Computed values

According to HSEsol, Ca3GaO (Pm-3m, #221) ((001) biaxial strain, ε = -0.8%) (remark: doubtful) has a lowest optical phonon at the zone centre (negative if imaginary) of 114.4 cm⁻¹. According to mBEEF, YCuTl5 (P4/mmm, #123) has an energy of formation of -0.13 eV/atom. At the r2SCAN meta-GGA level, NaY2AgSe4 (P2/m, #10) (at 4 GPa) shows a lattice constant a of 6.919 Å, a lattice constant b of 4.064 Å, a lattice constant c of 7.024 Å, a density of 5.590 g/cm³, a mean distance to the nearest neighbour of 2.838 Å and a shortest distance from Ag to its first shell of neighbours of 2.861 Å. According to DFT (PBEsol), B33 HfNi (Cmcm) has a density of states within about 0.2 eV of the Fermi level of 0.639 states/eV per atom, a mean Fermi velocity of 3.262 10⁵ m/s, a shear modulus (Hill average) of 34.34 GPa, a Young's modulus (Hill average) of 96.33 GPa, a Poisson's ratio (Hill average) of 0.403 and a longitudinal speed of sound in a polycrystal of 4.092 km/s. At the DFT (PBEsol) level, LaSc4 (I4/mmm, #139) shows an energy of formation of 0.07 eV/atom. According to HSE06 hybrid DFT, Sn2PbSi (P-6m2) (-3% uniaxial strain along [0001], other dimensions held) (remark: doubtful) has a density of states within about 0.2 eV of the Fermi level of 0.122 states/eV per atom. According to DFT (PBEsol), Ti6InSi (P-6m2, #187) has an energy of formation of -0.32 eV/atom. At the r2SCAN meta-GGA level, Ca2PdN2 (I4/mmm, #139) shows a density of states within about 0.2 eV of the Fermi level of 0.876 states/eV per atom, a Drude plasma energy (mean over directions) of 3.058 eV, a Drude plasma energy (in the basal plane) of 2.983 eV, a Drude plasma energy (along c) of 3.202 eV, a resistivity times mean free path, ρλ (mean over directions) of 12.83 10⁻¹⁶ Ω m² and a resistivity times mean free path, ρλ (in the basal plane) of 13.33 10⁻¹⁶ Ω m². According to HSE06 hybrid DFT, LiCa2NTe (P4/mmm, #123) has a calculated smallest direct gap of 1.345 eV. At the r2SCAN meta-GGA level, BaSr2Zn (P4/mmm) shows a resistivity times mean free path, ρλ (in the basal plane) of 24.24 10⁻¹⁶ Ω m² and a resistivity times mean free path, ρλ (along c) of 20.36 10⁻¹⁶ Ω m². According to DFT-LDA, CdPbF6 (R-3, #148) has a mean electronic relative permittivity of 2.702, a long-wavelength refractive index (mean over directions) of 1.644 and a birefringence (extraordinary less ordinary index) of 0.040. According to HISS, MgYScNi2 (I-4m2, #119) has a calculated band gap of 0.00 eV. At the HSE06 hybrid DFT level, Sc2In2S (R-3m) shows a density of states within about 0.2 eV of the Fermi level of 0.488 states/eV per atom. At the HSE06+D3(BJ) level, InSbS3 (C2/m, #12) shows a volume of 23.1 Å³/atom. At the PET-OMAD-S (machine-learned potential) level, ZrTiS4 (Imma, #74) shows a volume of 20.5 Å³/atom. At the PBEsol+SOC level, ScHf3Ti2 (P-62m, #189) shows a density of states within about 0.2 eV of the Fermi level of 0.882 states/eV per atom.